| Crystal | System | Theory | Remark | Result |
|---|---|---|---|---|
| α-cristobalite SiO2(101) with 4.9 single silanols per nm² | O atom (in C2H6InO3; bonded to H and O; accepting 2 H bonds from O, donating an H bond to O) of the adsorbed product of the step O-InMe2* + O3 → O-InMe(CH2-OOOH)* (earlier: InMe3 binds at O-H and loses Me as CH4), coverage 0.61 per nm² | r2SCAN ΔSCF on r2SCAN+rVV10 geometries | its lab check passed, but had no case like this; the product may have lower forms | core-level O 1s binding energy (from the vacuum level of the adsorbate-free surface, calibrated to one measured line) 538.78 eV; core-level O 1s binding-energy shift (relative to the substrate's own line) 0.81 eV; initial-state part of the O 1s shift (relative to the substrate's own line) 1.41 eV; final-state (screening) part of the O 1s shift (relative to the substrate's own line) -0.60 eV |
| bare monoclinic HfO2(-111) | surface O atom (bonded to 2 Hf, and to Si of the adsorbate; 0.1 Å above the adsorbate-free surface's top heavy atom) beside reacted SiH2(NHtBu)2 (split into C4H12NSi (on Hf and O) and C4H10N (on Hf)), coverage 0.76 per nm² | HSE06 ΔSCF on r2SCAN+rVV10 geometries | its lab check passed, but had no case like this; other products may be lower | core-level O 1s binding energy (from the vacuum level of the adsorbate-free surface, calibrated to one measured line) 536.60 eV; core-level O 1s binding-energy shift (relative to the substrate's own line) 1.12 eV |